Compound	Case	Method	Remark	E_inc (negative = favorable) [eV]
InAs(110) surface without adsorbates	reaction Zn (adatom) + In (top layer) → Zn (top layer) + In (adatom) (incorporation of an adatom), periodic surface cell, 1.57 nm²	HSE06-D3(BJ)//r2SCAN+rVV10	not checked against measurements	-0.52